First-principles data

Q: What does LDA give for a neutral Pt vacancy (site 3 of 4) in Pt9AlSn2 (P4/mmm) (24-atom cell, from the pure elements) (remark: doubtful: it includes the strain energy of another functional's geometry)?
A: The formation energy is 1.38 eV.

Task: estimate the PBEsol result for Au$_{9}$CuIn$_{2}$ (P4/mmm).
Answer: density of states N(E) averaged over approximately E$_{F}$ ± 0.4 eV 0.324 states/eV per atom

Q: What does rev-vdW-DF2 give for the (100) surface of FePdP (P4/nmm) (10.8 Å film)?
A: The density of states N(E) averaged over approximately E$_{F}$ ± 0.2 eV is 0.838 states/eV per atom, the spin polarisation in the vicinity of the Fermi level is -19.19 % and the highest spin moment of any atom is 1.962 μB.

Q: What does WC give for a S substitutional on O (SO) in NaBa$_{2}$O$_{6}$I (I4/mmm) (substituted fraction x = 1/18) (remark: doubtful: it includes the strain energy of another functional's geometry)?
A: The substitution energy E$_{sub}$ is 3.06 eV.

Task: estimate the PET-MAD-S 1.6 (machine-learned potential) result for Y12SiGeTe6Se4 (C2/m).
Answer: polycrystalline shear wave velocity 2.334 km s⁻¹ and θ$_{D}$ from the mean sound velocity 258.4 K

Q: What does HSEsol give for the (010) surface of Sc6GeTe5 (C2/m) (12.2 Å film)?
A: The work function is 3.23 eV.

Task: estimate the LDA result for a (100) slab of Ca$_{3}$Cu$_{2}$Al$_{7}$ (C2/m) (d$_{slab}$ = 4.5 Å).
Answer: calculated band gap E$_{g}$ 0.00 eV

Q: What does PBEsol give for a (101) slab of Hf$_{2}$TiSi$_{2}$ (P4/mbm) (d$_{slab}$ = 11.3 Å)?
A: The density of states N(E) averaged over approximately E$_{F}$ ± 0.2 eV is 0.907 states/eV per atom.

Task: estimate the SG4 result for a (11-20) film of W2C (about 10 Å thick, with Mo for the outermost W).
Answer: calculated band gap E$_{g}$ 0.00 eV

Q: What does HSE06 give for a (101) slab of RhPt$_{4}$Al$_{5}$ (P4/m) (d$_{slab}$ = 11.3 Å)?
A: The work function is 4.62 eV.

Task: estimate the HSE12+SOC result for a (110) slab of RbAlS$_{2}$ (Ama2) (d$_{slab}$ = 13.1 Å).
Answer: EA 2.19 eV

Q: What does PBEsol give for the (001) surface of ScPdP (Pnma) (11.2 Å film)?
A: The calculated band gap E$_{g}$ is 0.00 eV.